Computed values

formula & symmetry & system & functional & remark & result \\
\hline
vapor-phase conversion of NiCl$_{2}$ and SiH(CH$_{3}$)$_{3}$ into NiHCl and SiCl(CH$_{3}$)$_{3}$ by exchange of ligands & - & - & PW6B95-D3(BJ)//ωB97X-D3(BJ) & not checked against measurements; the saddle lies below the separated products & enthalpy of activation at 298 K (triplet pathway, from separated reactants) 29.5 kJ/mol \\
NH$_{3}$-assisted hydrolysis of the Si–Si bond in the silicon cluster model Si(SiH$_{3}$)$_{3}$-SiH$_{3}$ in aqueous solution & - & 3 additional explicit water molecules, 1 M etchant, associative mechanism & ωB97M-V/C-PCM//B3LYP-D4 & this method missed its lab check; in ωB97M-V/SMD it lies below a neighboring minimum, so is no barrier from that side & ΔG(TS3, H transfer) vs. separated reactants at 25 °C 95.6 kJ/mol \\
vapor-phase conversion of YCl$_{3}$ and SiH$_{2}$Cl$_{2}$ into YHCl$_{2}$ and SiHCl$_{3}$ by exchange of ligands & - & - & ωB97X-D3(BJ) & - & r_Y–H (new bond in product 1) 1.97 Å; Mayer bond index for the Y-H bond formed in the first product 0.95; Hirshfeld partial charge on the Y atom of the first product 0.86 e; Si–Cl internuclear separation for the new bond in the second-listed product 2.03 Å; Mayer bond index for the Si-Cl bond formed in the second product 1.22; Hirshfeld (stockholder) charge on the second product's Si atom 0.35 e \\
additional Cl atom in a-Mo$_{2}$C & - & in one cell, at the highest saddle of the easiest endless path, with nearby atoms Mo 2.22, Mo 2.29, Mo 2.29, Mo 2.48, Mo 2.62 Å away & r²SCAN & a learned potential made the glass & imaginary frequency of Cl with host atoms frozen, lowest of three modes 154 cm^-1; vibrational wavenumber of Cl in the frozen host (intermediate of three modes) 307 cm^-1; ω$_{max}$ of the three Cl vibrational modes in the frozen-host approximation 484 cm^-1 \\
α-Al$_{2}$O$_{3}$ & - & complex of aluminum-site silicon and aluminum-site magnesium, ground-state structure at each charge state q & HSEsol & the supercell may bias an open shell's anisotropy; not checked against measurements & lowest eigenvalue of the elastic dipole tensor in charge state +1, with the Fermi level at the VBM (positive for lattice expansion) 0.7 eV; P$_{2}$ (principal elastic dipole components ordered P$_{1}$ ≤ P$_{2}$ ≤ P$_{3}$, positive = expansive), q = +1, E$_{F}$ = E$_{VBM}$ 2.4 eV; largest eigenvalue of the defect force-dipole tensor at charge +1, with the Fermi level at the valence band edge (positive when the defect expands the lattice) 8.6 eV \\
gaseous C6H5Cl & - & name: chlorobenzene & binary-encounter-Bethe (BEB) theory on G0W0 levels//ωB97X-D3(BJ) & this method missed its lab check & peak total electron-impact ionisation cross-section 17.0 Å² \\
the reaction Ir(cod)(Cp)* → Ir(cyclo[CCHCHCHCH])(cod)* + H* on Ir(100) & - & cod: 1,5-cyclooctadiene & RPBE//rev-vdW-DF2 & this method puts whole depositions too far uphill; an adsorbate's ring lies on the surface, and has nearly left its metal & reaction energy E$_{rxn}$, non-interacting separate adsorbates -2.67 eV \\
m-HfO$_{2}$ & - & complex of hafnium-site tin and hafnium-site tin, charge -1, spin 1/2, about C1 symmetry, nucleus: O with 2 Sn at 2.05 to 2.43 Å and 2 Hf at 2.16 to 2.22 Å, 2.43 Å from the atom with the most spin & r2SCAN on HSE06 geometries & this charge is never the stable one; in a test radical the isotropic part was over 25% off the all-electron value & ¹⁷O Fermi contact term -81.4 MHz; ¹⁷O anisotropic HFCC A$_{aniso}$ (A∥ = A$_{iso}$ + 2A_aniso) -5.00 MHz \\
β-Si$_{3}$N$_{4}$(0001) bearing 6.0 NH$_{2}$ groups and 6.0 NH groups per nm² & - & reaction N-H* + HfBr4 → N-HfBr3* + HBr (first ligand exchange), surface cell area 1.50 nm² & rev-vdW-DF2//r2SCAN+rVV10 & r2SCAN+rVV10 missed its lab check on barriers; a lower path may exist; the path ends above the lowest product, and the step's own rise may be far lower & overall reaction barrier, maximum energy rise from any state to a subsequent state, including product desorption 1.12 eV \\
gaseous RhCp(NCMe) & - & name: (acetonitrile)(cyclopentadienyl)rhodium & ωB97M-V//ωB97X-D3(BJ) & - & ground-state multiplicity 1 \\
amorphous In-Zn oxide (In:Zn = 1:3) & - & O atom (bonded to 1 In and 3 Zn; 3.44 Å from the defect) at an O vacancy (charge 0; the missing O was bonded to 4 Zn; nearest metals Zn at 1.6 Å, Zn at 1.8 Å, Zn at 1.9 Å, Zn at 2.1 Å and Zn at 3.5 Å) & r²SCAN & not checked against measurements; a learned potential made the glass; with the core hole its sign may differ & initial-state O 1s binding energy relative to the average for oxygen in the defect-free film 0.52 eV; initial-state contribution to the O 1s binding energy shift, referenced to the same atom with no defect present 0.11 eV \\
amorphous oxide with a metal composition of In:Ga:Zn = 3:2:1 & - & In atom (bonded to 6 O at 2.09 to 2.23 Å), pristine structure from quench run 4 & r2SCAN with semicore states & such values missed their lab check, which had only other elements; a learned potential made the glass & C_Q(¹¹⁵In) -179 MHz \\
amorphous oxide with a metal composition of In:Ga:Zn = 5:1:3 & - & O atom (bonded to 1 In and 3 Zn at 1.90 to 2.64 Å), pristine structure from quench run 6 & LAK on r2SCAN geometries & such values missed their lab check; a learned potential made the glass & ¹⁷O C_Q 5.12 MHz \\
third transition state in the aqueous cleavage of the Ga-O bond of Ga(OH)2(H2O)-OGa(OH)2(H2O) (a cluster model of Ga2O3) by two HF & - & 3 further explicit waters, etchant at 1 mol/L, its parts already together, a path on which the metal first binds the new group; at this point: Ga-O breaks & B3LYP-D4/C-PCM & - & Ga-O bond distance (bond to the leaving group) 3.097 Å; magnitude of the unstable-mode frequency 85 cm^-1 \\
OH-terminated α-cristobalite SiO$_{2}$(101) with 4.9 single Si-OH groups per nm² & - & loss peak (mostly the O-H stretch of weakly hydrogen-bonded OH bonded to Si; the higher in wavenumber of 2 such) in the infrared difference spectrum (after less before, reacting groups only, field normal to the surface, 20 cm-1 line width) of the step O-H* + Hf(MeCp)2Me(OMe) → O-Hf(MeCp)2(OMe)* + CH4, 1.6 nm² supercell & r2SCAN+rVV10 & not checked against measurements; the product may have lower forms & IR intensity loss per cell (equivalent single line of the same peak height) 8.9 km/mol \\
Ru & Fm-3m, No. 225 & under [210] uniaxial tensile stress & r²SCAN & - & volumetric strain at a tensile strain of 1% 0.4 %; volumetric strain at a tensile strain of 2.5% 1.1 %; volumetric strain at a tensile strain of 5% 2.3 % \\